[HSE06 at r²SCAN's lattice] HfZrO4 (Pc), Si on Hf's site next to interstitial H, polar orthorhombic phase, Hf and Zr in alternate (001) planes, charge +1, C1 symmetry, local vibrational mode: the highest of 2, mainly a stretch of O-H (remark: the structure may be metastable in r2SCAN): harmonic wavenumber = 3610 cm-1
[rev-vdW-DF2//r²SCAN+rVV10] wurtzite CoO(0001) with 5.7 bridging OH per nm² (a model of cobalt's native oxide), carrying the product of MoCl5 → MoCl4* + Cl*, H2 adsorbed, 1.40 nm² cell (remark: not checked against measurements; the precursor's own reaction is doubtful; this method nearly closes the oxide's gap): molecular adsorption energy (negative if bound) = 0.03 eV
[rev-vdW-DF2] amorphous SiO2 slab bearing 4.1 OH per square nanometer of surface, band of the Si-Cl stretch of Cl bonded to Si (mixed with the skeletal bend at Si bonded to two C, Cl and O; one mode per cell) at the reacting site after the step O-H* + SiMe3Cl → O-SiMe2Cl* + CH4, 1.5 nm² cell (remark: such values missed their lab check in r2SCAN+rVV10; one small patch, and a learned potential made the glass; the product may have lower forms; less sure, as it couples to atoms that were held): harmonic wavenumber = 446 cm-1
[transition-state theory on rev-vdW-DF2//r²SCAN+rVV10] bare W(110), reaction HfCp(NMe2)3 → Hf(C5H5)(NMe2)2* + NMe2* (HfCp(NMe2)3 = (cyclopentadienyl)tris(dimethylamido)hafnium) at a full inhibitor layer of butanethiol (bound by BuSH → C4H9* + S* + ½ H2; 2.7 per nm²), 1.48 nm² cell, gas at 10 Pa (remark: not checked against measurements; an unconfirmed saddle; the inhibitors move aside, over an unknown barrier; with estimated vibrations): log10 of the rate constant of the reaction from the adsorbed state in s⁻¹ (250 °C) = -11.8
[rev-vdW-DF2] CH2CO adsorbed on Ni-terminated δ-Ni2Si(100) (axes b < a < c) (remark: this method missed its lab check on binding energies): harmonic free energy of adsorption at 10 Pa (200 °C) = -0.10 eV, harmonic free energy of adsorption at 10 Pa (300 °C) = 0.16 eV, harmonic free energy of adsorption at 10 Pa (400 °C) = 0.42 eV
[rev-vdW-DF2] Ni(tmeda)(C2H4)Cl adsorbed on Al/Ni-terminated NiAl(110), tmeda: tetramethylethylenediamine (remark: this method missed its lab check; a bond is so stretched that an adsorbate may be little more than its pieces; some starts fell apart, so it may be short-lived): formation energy (against Ni(s), CH4(g), NH3(g), HCl(g) and H2(g)) = 5.81 eV
[r²SCAN on r²SCAN+rVV10 geometries] amorphous HfO2 bearing 6.7 OH groups per square nanometer, C atom (bonded to H and 2 C; one of 5 alike) of intact adsorbed benzaldehyde, coverage 0.84 per nm² (remark: one small patch, and a learned potential made the glass): Bader charge of C (ground state) = -0.13 e, range of the initial-state C 1s shifts over the like atoms (highest less lowest) = 0.23 eV
[optB88-vdW//rev-vdW-DF2] SiBrI(ads) on the mixed Si–Ti termination of C54-TiSi2(131) (unit cell edges a < b < c) (remark: the same calculation in rev-vdW-DF2 missed its lab check; a bond is so stretched that an adsorbate may be little more than its pieces; some starts fell apart, so it may be short-lived): formation energy (against HBr(g), SiH4(g), HI(g) and H2(g)) = -3.93 eV
[r2SCAN] planar-constrained hexagonal h-GaN with 4.17% of the cations replaced by B, stress-free, one quasi-random Ga46B2N48 cell (remark: not checked against measurements): lattice constant a = 3.250 Å, lattice constant c = 4.908 Å
[PBEsol (partly with r²SCAN force constants) + T-matrix and Boltzmann transport] indium gallium zinc oxide (R3m, #160), Sc incorporated on the In sublattice, ordered model, neutral, 1e20 defects/cm³, averaged over directions (remark: the same calculation in r2SCAN missed its lab check; the real, disordered material conducts heat much less well): lattice thermal conductivity at 200 K = 37.4 W/(m K), lattice thermal conductivity at 400 K = 15.5 W/(m K), lattice thermal conductivity at 600 K = 9.74 W/(m K)
[ωB97M-V/SMD//B3LYP-D4] Si–N bond-breaking reaction between H2F3⁻ and a cluster mimicking silicon nitride (Si(NHSiH3)2F-NHSiH3) under aqueous conditions, 3 further explicit waters, etchant at 1 mol/L, associative path (remark: this method missed its lab check): electronic energy of the third transition state relative to the separated reactants (Si-N breaks) = -66.2 kJ/mol, electronic energy of the product complex relative to the separated reactants = -135.2 kJ/mol
[HSE06] beta-silicon nitride, defect pair of a Si-on-N antisite and a N vacancy defect, charge -1, spin 1/2, on the N site with 3 Si at a mean 1.74 Å and the N site with 3 Si at a mean 1.74 Å, about C1 symmetry, nucleus: Si with 3 N at 1.74 to 1.78 Å and 1 Si at 2.21 Å, 4.73 Å from the atom with the most spin (remark: this charge is never the stable one; the isotropic part lacks core polarization): isotropic ²⁹Si hyperfine coupling a = -189 MHz, axial ²⁹Si hyperfine coupling b (A∥ = a + 2b) = -13.8 MHz